At the r2SCAN level, durangite (NaAlAsO4F) (600 K) shows an ω at 50% κ_ph accumulation of 81 cm⁻¹ and an ω at 90% κ_ph accumulation of 410 cm⁻¹.

According to r²SCAN+U, VMnLiO4 in Cmcm, #63 (300 K) has an ω at 50% κ_ph accumulation of 79 cm⁻¹ and an ω at 90% κ_ph accumulation of 173 cm⁻¹.

According to r2SCAN, CrGaBiO6 in P42nm, #102 (300 K) has an ω at 50% κ_ph accumulation of 68 cm⁻¹ and an ω at 90% κ_ph accumulation of 179 cm⁻¹.

At the r2SCAN level, gallium antimonate in P21/c, #14 (600 K) shows an ω at 50% κ_ph accumulation of 102 cm⁻¹ and an ω at 90% κ_ph accumulation of 271 cm⁻¹.

At the r²SCAN+rVV10 level, SrSe2 in I4/mcm, #140 (600 K) shows an ω at 50% κ_ph accumulation of 60 cm⁻¹ and an ω at 90% κ_ph accumulation of 114 cm⁻¹.

At the r2SCAN level, calcium scandium oxide in Pnma, #62 (300 K) shows an ω at 50% κ_ph accumulation of 105 cm⁻¹ and an ω at 90% κ_ph accumulation of 269 cm⁻¹.

At the r2SCAN level, ReBa2LiN4 in P21/m, #11 (300 K) shows an ω at 50% κ_ph accumulation of 45 cm⁻¹ and an ω at 90% κ_ph accumulation of 221 cm⁻¹.

According to r²SCAN+U, PtNiO4 in Cmmm, #65 (300 K) has an ω at 50% κ_ph accumulation of 110 cm⁻¹ and an ω at 90% κ_ph accumulation of 203 cm⁻¹.

According to r2SCAN, Sn2ZnBeAs4 in I-4, #82 (600 K) has an ω at 50% κ_ph accumulation of 46 cm⁻¹ and an ω at 90% κ_ph accumulation of 91 cm⁻¹.

At the r²SCAN+rVV10 level, MoWTe4 in P-6m2, #187 (300 K) shows an ω at 50% κ_ph accumulation of 50 cm⁻¹ and an ω at 90% κ_ph accumulation of 88 cm⁻¹.

According to r²SCAN+rVV10, Bi4Th3 in I-43d, #220 (300 K) has an ω at 50% κ_ph accumulation of 41 cm⁻¹ and an ω at 90% κ_ph accumulation of 93 cm⁻¹.

According to r²SCAN+rVV10, Ba2SiS4 in P21/m (at 300 K) has an ω at 50% κ_ph accumulation of 34 cm⁻¹ and an ω at 90% κ_ph accumulation of 109 cm⁻¹.

At the r2SCAN level, tin tetrafluoride in I41/a, #88 (300 K) shows an ω at 50% κ_ph accumulation of 49 cm⁻¹ and an ω at 90% κ_ph accumulation of 176 cm⁻¹.

At the r²SCAN+U level, Cu2FeAlO4 in P-3m1 (at 600 K) shows an ω at 50% κ_ph accumulation of 83 cm⁻¹ and an ω at 90% κ_ph accumulation of 319 cm⁻¹.

According to r2SCAN, CuGePS in R3m, #160 (600 K) has an ω at 50% κ_ph accumulation of 53 cm⁻¹ and an ω at 90% κ_ph accumulation of 117 cm⁻¹.

According to r²SCAN+rVV10, HgMgTe2 in Pmn21, #31 (300 K) has an ω at 50% κ_ph accumulation of 17 cm⁻¹ and an ω at 90% κ_ph accumulation of 70 cm⁻¹.

According to r2SCAN, Zr3Y4O12 in P1, #1 (300 K) has an ω at 50% κ_ph accumulation of 60 cm⁻¹ and an ω at 90% κ_ph accumulation of 179 cm⁻¹.

According to r²SCAN+U, VTiO4 in Cm, #8 (600 K) has an ω at 50% κ_ph accumulation of 104 cm⁻¹ and an ω at 90% κ_ph accumulation of 310 cm⁻¹.

According to r2SCAN, Sn3P4O14 in P21/c, #14 (300 K) has an ω at 50% κ_ph accumulation of 33 cm⁻¹ and an ω at 90% κ_ph accumulation of 133 cm⁻¹.

At the r2SCAN level, taaffeite (Al8BeMg3O16) (300 K) shows an ω at 50% κ_ph accumulation of 129 cm⁻¹ and an ω at 90% κ_ph accumulation of 206 cm⁻¹.

At the r2SCAN level, double perovskite SmSr2SbO6 (300 K) shows an ω at 50% κ_ph accumulation of 56 cm⁻¹ and an ω at 90% κ_ph accumulation of 179 cm⁻¹.

At the r²SCAN+rVV10 level, CdTl2GeTe4 in I-42m, #121 (300 K) shows an ω at 50% κ_ph accumulation of 29 cm⁻¹ and an ω at 90% κ_ph accumulation of 83 cm⁻¹.

At the r²SCAN+rVV10 level, SrMgTe2 in R-3m (at 300 K) shows an ω at 50% κ_ph accumulation of 52 cm⁻¹ and an ω at 90% κ_ph accumulation of 103 cm⁻¹.

At the r2SCAN level, BaSr2AlO4F in I4/mcm (at 600 K) shows an ω at 50% κ_ph accumulation of 64 cm⁻¹ and an ω at 90% κ_ph accumulation of 330 cm⁻¹.